Relaxed structures from a DFT study of CH2 adsorbed on Rh(111) precovered with 1.9 acac per nm²

They can include metastable forms and reference structures, such as a clean host or a free molecule. Learned potentials proposed many of the starting structures, and made any amorphous part.

A slab (C16H23O6Rh100), relaxed in rev-vdW-DF2 with the first 50 atoms held:
145
Lattice="13.4753 0 0 -6.7377 11.67 0 0 0 25" pbc="T T F"
Rh 0 1.556 6
Rh 2.695 1.556 6
Rh 5.39 1.556 6
Rh 8.085 1.556 6
Rh 10.78 1.556 6
Rh -1.347 3.89 6
Rh 1.348 3.89 6
Rh 4.043 3.89 6
Rh 6.738 3.89 6
Rh 9.433 3.89 6
Rh -2.695 6.224 6
Rh 0 6.224 6
Rh 2.695 6.224 6
Rh 5.39 6.224 6
Rh 8.085 6.224 6
Rh -4.043 8.558 6
Rh -1.347 8.558 6
Rh 1.348 8.558 6
Rh 4.043 8.558 6
Rh 6.738 8.558 6
Rh -5.39 10.892 6
Rh -2.695 10.892 6
Rh 0 10.892 6
Rh 2.695 10.892 6
Rh 5.39 10.892 6
Rh 1.348 0.778 8.2
Rh 4.043 0.778 8.2
Rh 6.738 0.778 8.2
Rh 9.433 0.778 8.2
Rh 12.128 0.778 8.2
Rh 0 3.112 8.2
Rh 2.695 3.112 8.2
Rh 5.39 3.112 8.2
Rh 8.085 3.112 8.2
Rh 10.78 3.112 8.2
Rh -1.347 5.446 8.2
Rh 1.348 5.446 8.2
Rh 4.043 5.446 8.2
Rh 6.738 5.446 8.2
Rh 9.433 5.446 8.2
Rh -2.695 7.78 8.2
Rh 0 7.78 8.2
Rh 2.695 7.78 8.2
Rh 5.39 7.78 8.2
Rh 8.085 7.78 8.2
Rh -4.043 10.114 8.2
Rh -1.347 10.114 8.2
Rh 1.348 10.114 8.2
Rh 4.043 10.114 8.2
Rh 6.738 10.114 8.2
Rh 2.69 0.001 10.349
Rh 10.783 0.006 10.347
Rh 4.044 2.328 10.347
Rh 5.395 4.663 10.348
Rh 2.691 9.336 10.346
Rh -6.738 11.668 10.344
Rh 8.076 0.004 10.375
Rh -1.346 2.347 10.367
Rh 1.343 2.344 10.366
Rh 6.742 2.33 10.354
Rh 9.411 2.332 10.388
Rh -2.688 4.674 10.419
Rh 0.014 4.67 10.37
Rh 2.713 4.661 10.427
Rh 8.073 4.68 10.419
Rh -1.334 6.996 10.368
Rh 1.356 6.997 10.359
Rh 4.036 6.995 10.375
Rh 6.748 6.999 10.368
Rh 9.435 6.996 10.359
Rh -2.701 9.334 10.351
Rh -0.029 9.333 10.423
Rh 5.408 9.329 10.381
Rh 8.067 9.328 10.37
Rh -1.333 11.655 10.368
Rh 5.371 1.528 12.539
Rh 10.753 1.55 12.507
Rh -0.012 1.551 12.538
Rh 2.698 1.563 12.499
Rh 9.422 3.889 12.525
Rh -2.644 6.199 12.541
Rh 5.385 6.245 12.494
Rh -4.044 8.594 12.538
Rh 1.367 8.58 12.504
Rh 4.04 8.58 12.518
Rh -2.721 10.912 12.515
Rh 2.729 10.883 12.505
Rh -1.368 3.846 12.595
Rh 1.352 3.879 12.617
Rh 4.074 3.874 12.595
Rh 6.735 3.943 12.551
Rh 0.045 6.238 12.592
Rh 2.729 6.236 12.59
Rh -1.375 8.539 12.595
Rh 6.742 8.553 12.571
Rh -5.369 10.907 12.604
Rh -0.02 10.878 12.605
Rh 5.363 10.888 12.608
Rh 8.073 1.55 12.709
Rh 8.103 6.246 12.718
C 6.724 11.433 14.008
O 5.509 3.535 14.271
O -2.383 7.444 14.271
H -0.058 0.79 14.485
C 5.738 2.183 14.495
O -0.664 3.498 14.485
C -3.654 7.961 14.498
C 0.486 4.197 14.606
O 6.87 8.277 14.607
O 0.283 11.167 14.618
C 7.199 1.904 14.652
C 0.233 5.672 14.651
O 2.513 6.409 14.664
C 8.817 6.863 14.669
C 7.741 0.586 14.822
H 6.752 10.694 14.831
C 1.265 6.634 14.92
C 7.416 7.108 14.861
H 7.772 2.723 15.11
H -0.754 5.923 15.065
H 9.219 5.956 15.141
H 3.749 1.74 15.216
H 1.467 8.762 15.234
H -2.906 9.848 15.234
H 2.866 11.226 15.195
H 5.554 6.093 15.272
H 1.577 2.519 15.417
C 4.795 1.569 15.507
C -3.65 9.085 15.512
C 9.011 0.388 15.613
H 4.976 0.49 15.592
H 9.633 1.293 15.632
C 1.461 3.596 15.602
H 2.44 4.088 15.555
H -4.64 9.553 15.581
H 7.01 5.162 15.743
C 6.575 6.167 15.68
C 0.936 7.899 15.666
H -0.142 8.102 15.68
H 4.965 2.043 16.493
H -3.375 8.675 16.503
H 8.736 0.115 16.647
H 1.043 3.728 16.619
H 6.491 6.591 16.697
H 1.299 7.78 16.703

A slab (C16H23O6Rh100), relaxed in rev-vdW-DF2 with the first 50 atoms held:
145
Lattice="13.4753 0 0 -6.7377 11.67 0 0 0 25" pbc="T T F"
Rh 0 1.556 6
Rh 2.695 1.556 6
Rh 5.39 1.556 6
Rh 8.085 1.556 6
Rh 10.78 1.556 6
Rh -1.347 3.89 6
Rh 1.348 3.89 6
Rh 4.043 3.89 6
Rh 6.738 3.89 6
Rh 9.433 3.89 6
Rh -2.695 6.224 6
Rh 0 6.224 6
Rh 2.695 6.224 6
Rh 5.39 6.224 6
Rh 8.085 6.224 6
Rh -4.043 8.558 6
Rh -1.347 8.558 6
Rh 1.348 8.558 6
Rh 4.043 8.558 6
Rh 6.738 8.558 6
Rh -5.39 10.892 6
Rh -2.695 10.892 6
Rh 0 10.892 6
Rh 2.695 10.892 6
Rh 5.39 10.892 6
Rh 1.348 0.778 8.2
Rh 4.043 0.778 8.2
Rh 6.738 0.778 8.2
Rh 9.433 0.778 8.2
Rh 12.128 0.778 8.2
Rh 0 3.112 8.2
Rh 2.695 3.112 8.2
Rh 5.39 3.112 8.2
Rh 8.085 3.112 8.2
Rh 10.78 3.112 8.2
Rh -1.347 5.446 8.2
Rh 1.348 5.446 8.2
Rh 4.043 5.446 8.2
Rh 6.738 5.446 8.2
Rh 9.433 5.446 8.2
Rh -2.695 7.78 8.2
Rh 0 7.78 8.2
Rh 2.695 7.78 8.2
Rh 5.39 7.78 8.2
Rh 8.085 7.78 8.2
Rh -4.043 10.114 8.2
Rh -1.347 10.114 8.2
Rh 1.348 10.114 8.2
Rh 4.043 10.114 8.2
Rh 6.738 10.114 8.2
Rh 6.736 2.341 10.347
Rh 9.436 2.326 10.346
Rh -2.679 4.665 10.346
Rh -4.034 7.008 10.345
Rh -5.38 9.345 10.338
Rh 1.352 11.662 10.344
Rh 1.343 2.314 10.418
Rh 4.041 2.336 10.358
Rh 12.13 2.322 10.354
Rh 0.014 4.644 10.445
Rh 2.7 4.653 10.379
Rh 5.385 4.679 10.406
Rh 8.111 4.651 10.397
Rh -1.335 7.005 10.372
Rh 1.335 6.982 10.369
Rh 4.039 7.007 10.352
Rh 6.742 7.007 10.351
Rh 0.004 9.328 10.362
Rh 2.685 9.33 10.35
Rh 5.39 9.345 10.383
Rh -2.668 9.35 10.439
Rh 4.03 11.635 10.399
Rh -4.035 11.668 10.356
Rh -1.333 11.668 10.396
Rh 6.728 11.667 10.374
Rh 2.635 1.487 12.532
Rh 10.737 1.549 12.534
Rh 8.066 1.588 12.498
Rh -1.371 3.94 12.539
Rh 6.771 3.897 12.514
Rh 2.689 6.223 12.509
Rh 8.119 6.223 12.521
Rh -2.726 6.256 12.496
Rh -4.075 8.549 12.527
Rh -5.42 10.829 12.504
Rh 0.01 10.946 12.529
Rh 5.412 1.581 12.581
Rh 1.355 3.834 12.594
Rh 9.452 3.901 12.615
Rh 0.026 6.223 12.583
Rh 5.406 6.191 12.581
Rh 1.384 8.529 12.564
Rh 4.053 8.526 12.605
Rh 6.758 8.53 12.596
Rh -2.714 10.902 12.587
Rh 2.66 10.88 12.573
Rh 5.351 10.903 12.588
Rh -0.053 1.528 12.688
Rh 4.068 3.897 12.679
Rh -1.338 8.556 12.703
C 5.415 7.93 13.973
O 3.554 0.744 14.303
O 10.892 3.578 14.262
O 1.158 10.589 14.262
H 5.432 6.825 14.361
C 11.077 2.218 14.488
O 1.96 3.299 14.516
C 0.979 9.233 14.511
C 4.618 1.564 14.562
C -0.949 1.886 14.649
O -0.169 6.494 14.604
O 5.506 11.163 14.619
C 4.396 3.026 14.658
C 3.176 3.802 14.726
C -0.474 8.883 14.65
C -0.944 7.538 14.821
C 12.997 0.548 14.857
H 5.444 8.533 14.899
H 2.529 5.832 15.027
H -0.332 2.687 15.079
H 5.253 3.53 15.118
H -1.092 9.659 15.122
H 9.061 1.906 15.193
H -2.724 6.378 15.2
H 2.955 8.957 15.344
H -5.424 11.095 15.271
H -0.826 11.668 15.321
H 10.179 0.549 15.534
C 10.091 1.642 15.482
C 3.179 5.087 15.519
C 5.585 1.009 15.587
C -2.203 7.262 15.604
H -2.886 8.122 15.608
C 1.909 8.73 15.594
C 0.763 0.295 15.666
H 1.425 1.168 15.685
H 6.479 1.642 15.67
H 4.185 5.504 15.652
H 1.788 7.651 15.738
H 10.293 2.072 16.481
H 2.738 4.88 16.511
H 1.654 9.244 16.54
H 5.081 0.975 16.572
H -1.914 7.022 16.643
H 0.447 0.047 16.696

A slab (C16H23O6Rh100), relaxed in rev-vdW-DF2 with the first 50 atoms held:
145
Lattice="13.4753 0 0 -6.7377 11.67 0 0 0 25" pbc="T T F"
Rh 0 1.556 6
Rh 2.695 1.556 6
Rh 5.39 1.556 6
Rh 8.085 1.556 6
Rh 10.78 1.556 6
Rh -1.347 3.89 6
Rh 1.348 3.89 6
Rh 4.043 3.89 6
Rh 6.738 3.89 6
Rh 9.433 3.89 6
Rh -2.695 6.224 6
Rh 0 6.224 6
Rh 2.695 6.224 6
Rh 5.39 6.224 6
Rh 8.085 6.224 6
Rh -4.043 8.558 6
Rh -1.347 8.558 6
Rh 1.348 8.558 6
Rh 4.043 8.558 6
Rh 6.738 8.558 6
Rh -5.39 10.892 6
Rh -2.695 10.892 6
Rh 0 10.892 6
Rh 2.695 10.892 6
Rh 5.39 10.892 6
Rh 1.348 0.778 8.2
Rh 4.043 0.778 8.2
Rh 6.738 0.778 8.2
Rh 9.433 0.778 8.2
Rh 12.128 0.778 8.2
Rh 0 3.112 8.2
Rh 2.695 3.112 8.2
Rh 5.39 3.112 8.2
Rh 8.085 3.112 8.2
Rh 10.78 3.112 8.2
Rh -1.347 5.446 8.2
Rh 1.348 5.446 8.2
Rh 4.043 5.446 8.2
Rh 6.738 5.446 8.2
Rh 9.433 5.446 8.2
Rh -2.695 7.78 8.2
Rh 0 7.78 8.2
Rh 2.695 7.78 8.2
Rh 5.39 7.78 8.2
Rh 8.085 7.78 8.2
Rh -4.043 10.114 8.2
Rh -1.347 10.114 8.2
Rh 1.348 10.114 8.2
Rh 4.043 10.114 8.2
Rh 6.738 10.114 8.2
Rh -0.005 0.008 10.35
Rh -1.336 11.668 10.348
Rh 8.092 0.028 10.37
Rh 10.789 0.002 10.371
Rh 1.348 2.341 10.353
Rh 4.039 2.31 10.431
Rh 6.736 2.326 10.372
Rh 12.104 2.329 10.37
Rh 8.104 4.648 10.368
Rh -2.697 4.676 10.378
Rh -0.008 4.68 10.361
Rh 2.696 4.672 10.36
Rh 5.388 4.658 10.355
Rh -1.368 7.021 10.433
Rh 1.343 6.992 10.361
Rh 4.045 7.012 10.352
Rh 6.732 7.002 10.358
Rh 9.43 6.988 10.351
Rh -2.705 9.313 10.369
Rh -0.002 9.331 10.354
Rh 2.702 9.338 10.352
Rh 5.41 9.344 10.428
Rh -5.4 9.352 10.367
Rh -4.022 11.668 10.366
Rh 9.434 2.335 10.451
Rh -1.317 3.896 12.513
Rh 1.355 3.884 12.502
Rh 4.033 3.89 12.537
Rh 6.706 3.915 12.507
Rh 5.337 6.208 12.52
Rh 4.047 8.54 12.532
Rh -4.073 8.578 12.499
Rh 1.375 8.573 12.508
Rh -5.356 10.902 12.499
Rh -2.704 10.852 12.505
Rh 2.69 10.86 12.503
Rh 2.685 1.537 12.587
Rh 8.07 1.539 12.601
Rh 0.001 1.593 12.56
Rh 10.804 1.556 12.598
Rh 9.414 3.91 12.601
Rh 0.029 6.223 12.632
Rh 8.04 6.2 12.556
Rh 6.741 8.548 12.597
Rh -1.346 8.572 12.585
Rh 0.032 10.873 12.558
Rh 5.391 1.546 12.7
Rh -2.7 6.222 12.697
Rh 2.697 6.219 12.654
Rh 5.397 10.897 12.698
C 1.354 6.217 14.174
O 8.197 8.288 14.241
O 1.725 0.412 14.251
O -1.85 9.97 14.252
C 0.443 0.897 14.49
C 8.415 6.934 14.485
C -0.79 10.838 14.493
C 5.463 0.576 14.633
O 10.953 1.15 14.597
O 7.646 1.609 14.6
O 9.67 4.24 14.601
C -3.599 6.646 14.632
C 6.202 11.444 14.633
C 6.342 1.697 14.803
H 1.359 5.307 14.803
C 10.396 5.321 14.821
H 1.36 7.127 14.804
C 4.791 11.646 14.801
H 4.458 0.667 15.071
H 6.249 3.824 15.133
H -3.017 7.467 15.074
H 2.994 10.507 15.133
H 6.624 10.529 15.072
H -1.205 4.334 15.191
H 1.087 2.803 15.283
H 6.437 6.522 15.264
H 0.556 9.34 15.285
C 0.411 1.975 15.55
C 7.492 6.372 15.543
C 5.885 2.894 15.597
C -1.838 5.111 15.646
C 0.159 10.33 15.554
C 3.983 10.652 15.596
H -0.611 2.353 15.677
H 4.79 2.94 15.677
H 7.688 5.303 15.689
H 4.488 9.68 15.672
H 0.988 11.036 15.692
H -1.252 6.033 15.751
H 0.753 1.541 16.508
H 7.681 6.903 16.495
H -0.393 10.236 16.508
H 6.326 2.831 16.608
H -2.146 4.749 16.643
H 3.819 11.064 16.607

A slab (C16H23O6Rh100), relaxed in rev-vdW-DF2 with the first 50 atoms held:
145
Lattice="13.4753 0 0 -6.7377 11.67 0 0 0 25" pbc="T T F"
Rh 0 1.556 6
Rh 2.695 1.556 6
Rh 5.39 1.556 6
Rh 8.085 1.556 6
Rh 10.78 1.556 6
Rh -1.347 3.89 6
Rh 1.348 3.89 6
Rh 4.043 3.89 6
Rh 6.738 3.89 6
Rh 9.433 3.89 6
Rh -2.695 6.224 6
Rh 0 6.224 6
Rh 2.695 6.224 6
Rh 5.39 6.224 6
Rh 8.085 6.224 6
Rh -4.043 8.558 6
Rh -1.347 8.558 6
Rh 1.348 8.558 6
Rh 4.043 8.558 6
Rh 6.738 8.558 6
Rh -5.39 10.892 6
Rh -2.695 10.892 6
Rh 0 10.892 6
Rh 2.695 10.892 6
Rh 5.39 10.892 6
Rh 1.348 0.778 8.2
Rh 4.043 0.778 8.2
Rh 6.738 0.778 8.2
Rh 9.433 0.778 8.2
Rh 12.128 0.778 8.2
Rh 0 3.112 8.2
Rh 2.695 3.112 8.2
Rh 5.39 3.112 8.2
Rh 8.085 3.112 8.2
Rh 10.78 3.112 8.2
Rh -1.347 5.446 8.2
Rh 1.348 5.446 8.2
Rh 4.043 5.446 8.2
Rh 6.738 5.446 8.2
Rh 9.433 5.446 8.2
Rh -2.695 7.78 8.2
Rh 0 7.78 8.2
Rh 2.695 7.78 8.2
Rh 5.39 7.78 8.2
Rh 8.085 7.78 8.2
Rh -4.043 10.114 8.2
Rh -1.347 10.114 8.2
Rh 1.348 10.114 8.2
Rh 4.043 10.114 8.2
Rh 6.738 10.114 8.2
Rh 4.044 2.326 10.345
Rh 5.394 4.667 10.341
Rh -4.046 11.668 10.345
Rh 6.737 11.661 10.334
Rh 8.078 0.003 10.376
Rh 10.781 0.005 10.35
Rh -1.343 2.337 10.364
Rh 1.338 2.336 10.368
Rh 6.743 2.332 10.354
Rh 9.41 2.332 10.39
Rh -2.707 4.688 10.388
Rh 0.007 4.679 10.368
Rh 2.721 4.655 10.41
Rh 8.068 4.683 10.422
Rh -1.336 7.003 10.364
Rh 1.356 7.003 10.389
Rh 4.039 7.001 10.367
Rh 6.746 7.002 10.372
Rh 9.426 7.005 10.357
Rh -2.696 9.336 10.351
Rh -0.014 9.332 10.447
Rh 2.683 9.336 10.361
Rh 5.405 9.33 10.383
Rh 8.062 9.329 10.371
Rh -1.329 11.652 10.367
Rh 5.368 1.54 12.534
Rh 2.702 1.56 12.502
Rh 10.762 1.579 12.516
Rh -1.349 3.871 12.516
Rh 1.368 3.856 12.515
Rh 9.436 3.895 12.527
Rh 6.733 3.955 12.547
Rh -2.643 6.192 12.544
Rh 5.379 6.247 12.492
Rh -4.045 8.602 12.532
Rh 4.063 8.585 12.503
Rh -2.719 10.917 12.511
Rh 2.733 10.905 12.504
Rh -0.009 1.572 12.592
Rh 4.077 3.885 12.59
Rh 0.03 6.209 12.566
Rh 2.722 6.226 12.636
Rh -1.381 8.54 12.593
Rh 1.36 8.564 12.588
Rh 6.743 8.551 12.592
Rh -5.363 10.902 12.599
Rh -0.027 10.895 12.597
Rh 5.364 10.899 12.607
Rh 8.069 1.566 12.714
Rh 8.11 6.248 12.733
C 6.735 11.54 13.939
O -2.35 7.469 14.238
H -0.024 0.999 14.336
O 5.465 3.57 14.27
C 5.696 2.214 14.485
C -3.618 7.979 14.485
C 7.158 1.943 14.646
O 6.868 8.222 14.634
O 0.228 11.212 14.596
O 0.232 6.102 14.658
C 8.872 6.87 14.666
O 1.734 8.632 14.672
C 7.699 0.623 14.801
C 2.63 6.404 14.798
C 1.394 5.629 14.901
C 7.468 7.069 14.866
H 6.757 10.98 14.892
H 7.729 2.76 15.109
H 9.3 5.968 15.126
C 2.601 7.829 15.118
H 2.83 11.275 15.148
H 3.704 1.762 15.201
H 0.723 3.593 15.19
H 3.486 5.882 15.239
H -2.881 9.871 15.216
H 5.697 5.904 15.276
C 4.752 1.599 15.498
C -3.615 9.101 15.5
C 8.965 0.413 15.595
H 4.936 0.52 15.586
H 9.573 1.327 15.648
H 2.473 3.847 15.551
C 1.47 4.29 15.599
H 4.613 8.383 15.585
H -4.611 9.557 15.576
C 6.691 6.091 15.708
H 7.208 5.129 15.81
C 3.626 8.35 16.087
H 3.359 9.362 16.41
H 4.918 2.074 16.484
H -3.324 8.693 16.486
H 8.686 0.097 16.616
H 1.212 4.468 16.66
H 6.553 6.536 16.71
H 3.727 7.682 16.957
